- orthorhombic TaW5Re in Fmm2: GGA-PBEsol (remark: without LO-TO splitting) top zone-centre optical mode 210 1/cm
- trigonal ScNiCuAl in P-3m1: HSE mean atomic volume 15.0 Å³/atom